First-principles data

Task: estimate the HLE17 result for tetragonal Cs1 Mn1 O4 Rb2 (space group I-4) (remark: doubtful).
Answer: hole mass (harmonic mean over directions) 7.352 m_e

Q: What does MS-PBEl give for orthorhombic ordered AlAs0.25Sb0.75 (space group Amm2)?
A: The hole mass (harmonic mean over directions) is 0.220 m_e.

Task: estimate the PBEsol result for rhombohedral Au3 S1 Se3 Ta1 (space group R3m).
Answer: hole mass (harmonic mean over directions) 0.421 m_e, shear modulus (Hill average) 18.66 GPa, Young's modulus (Hill average) 47.90 GPa, elastic constant C11 59.51 GPa and elastic constant C12 22.51 GPa

Task: estimate the PBEsol result for Na2BiSbSe4 (space group P2/m) (remark: doubtful).
Answer: hole mass (harmonic mean over directions) 0.689 m_e

Q: What does TM give for cubic Hf1 Li1 Rh1 Si1 (space group F-43m) (remark: doubtful)?
A: The hole mass (harmonic mean over directions) is 0.915 m_e.

Task: estimate the optB86b-vdW result for rhombohedral Al2 B1 Ga1 N4 (space group R3m).
Answer: hole mass (harmonic mean over directions) 0.644 m_e

Task: estimate the PBEsol result for tetragonal ordered Mg0.25Cd0.25Zn0.5Te (space group P-4m2).
Answer: hole mass (harmonic mean over directions) 0.228 m_e, shear modulus (Hill average) 17.08 GPa, Young's modulus (Hill average) 45.34 GPa, elastic constant C11 71.64 GPa and elastic constant C12 22.84 GPa

Task: estimate the r2SCAN result for K2InBiI6 (space group R-3).
Answer: hole mass (harmonic mean over directions) 0.217 m_e

Task: estimate the r2SCAN result for Sn3GeRuP4 (space group P1).
Answer: hole mass (harmonic mean over directions) 1.235 m_e, highest zone-centre vibration of the computed cell 373.7 cm⁻¹ and energy of mixing from Ge4RuP4 and Sn4RuP4 in the P1 structure 27.11 meV/atom

Q: What does r2SCAN give for trigonal Al1 O3 Y1 (space group P3m1)?
A: The hole mass (harmonic mean over directions) is 1.335 m_e.

Q: What does r2SCAN give for tetragonal As1 Ba1 Cl1 Mg1 (space group P4/nmm)?
A: The hole mass (harmonic mean over directions) is 1.101 m_e.

Task: estimate the r2SCAN result for tetragonal ordered BeSn0.5Si0.5P2 (space group I-4).
Answer: hole mass (harmonic mean over directions) 0.271 m_e

Q: What does r²SCAN+rVV10 give for tetragonal Ge2 Hf1 O4 (space group P42/mbc) (remark: doubtful)?
A: The hole mass (harmonic mean over directions) is 1.767 m_e.

Task: estimate the r²SCAN+rVV10 result for MgSnZn2O4 (space group Pmm2) (remark: doubtful).
Answer: hole mass (harmonic mean over directions) 1.358 m_e

Q: What does M11-L give for Hf2CN4 (space group P-3m1)?
A: The hole mass (harmonic mean over directions) is 1.308 m_e.

Task: estimate the BLYP result for orthorhombic K2 Pd1 S2 (space group Cmc21) (remark: doubtful).
Answer: hole mass (harmonic mean over directions) 1.634 m_e

Q: What does PBEsol give for K2MgZnF6 (space group Fm-3m) (remark: doubtful)?
A: The hole mass (harmonic mean over directions) is 4.600 m_e.

Task: estimate the LMBJ result for monoclinic As2 Ga2 In1 Sb1 (space group Cm).
Answer: hole mass (harmonic mean over directions) 0.121 m_e

Task: estimate the rMS-RPBEl result for Ca3PIBr2 (space group P4/mmm).
Answer: hole mass (harmonic mean over directions) 0.480 m_e

Q: What does PBEsol give for tetragonal ordered GaP0.6Sb0.4 (space group I-4m2) (remark: doubtful: the gap is so narrow that the bands may be inverted)?
A: The hole mass (harmonic mean over directions) is 0.093 m_e.

Task: estimate the PBEsol result for rhombohedral H1 Li1 S1 Zn1 (space group R-3m).
Answer: hole mass (harmonic mean over directions) 0.582 m_e, shear modulus (Hill average) 24.19 GPa, Young's modulus (Hill average) 60.94 GPa, elastic constant C11 93.78 GPa and elastic constant C12 35.63 GPa

Task: estimate the MS1 result for monoclinic S2 Sn1 Sr1 (space group Pm).
Answer: hole mass (harmonic mean over directions) 0.201 m_e

Q: What does PBEsol give for orthorhombic Br2 Cs2 F2 Pt1 (space group Pmm2) (remark: doubtful)?
A: The hole mass (harmonic mean over directions) is 5.380 m_e.

Task: estimate the LDA result for tetragonal Mg1 N4 W1 Zn2 (space group I-42m) (remark: doubtful).
Answer: hole mass (harmonic mean over directions) 0.875 m_e

Q: What does PBEsol give for triclinic Cl3 I3 In1 Na3 (space group P1) (remark: doubtful)?
A: The hole mass (harmonic mean over directions) is 1.077 m_e.

Task: estimate the PBEsol result for rhombohedral B2 Fe1 O6 Tl1 (space group R-3) (remark: not the ground state).
Answer: hole mass (harmonic mean over directions) 1.924 m_e, shear modulus (Hill average) 62.95 GPa, Young's modulus (Hill average) 166.3 GPa, elastic constant C11 300.3 GPa, elastic constant C12 136.8 GPa and elastic constant C13 105.5 GPa

Q: What does TPSS give for CsBrI2 (space group R-3m) (remark: doubtful)?
A: The hole mass (harmonic mean over directions) is 2.076 m_e.

Task: estimate the BEEF-vdW result for rhombohedral Au1 F6 Na1 (space group R-3).
Answer: hole mass (harmonic mean over directions) 4.608 m_e, elastic constant C11 18.47 GPa, elastic constant C12 18.81 GPa, elastic constant C13 21.03 GPa and elastic constant C33 47.14 GPa

Task: estimate the PBEsol+D3 result for trigonal As2 Sr3 (space group P-3m1).
Answer: hole mass (harmonic mean over directions) 0.247 m_e

Q: What does r2SCAN give for tetragonal As1 In1 S4 (space group I-4)?
A: The hole mass (harmonic mean over directions) is 0.973 m_e.

Task: estimate the LDA result for rhombohedral C4 Cu1 Ga1 N3 P1 (space group R3m) (remark: doubtful).
Answer: hole mass (harmonic mean over directions) 2.752 m_e

Task: estimate the r2SCAN result for CsNa2SbSe2S2 (space group Fmm2).
Answer: hole mass (harmonic mean over directions) 1.843 m_e, highest zone-centre vibration of the computed cell 372.2 cm⁻¹ and energy of mixing from CsNa2SbSe4 and CsNa2SbS4 in the I-42m structure 0.115 meV/atom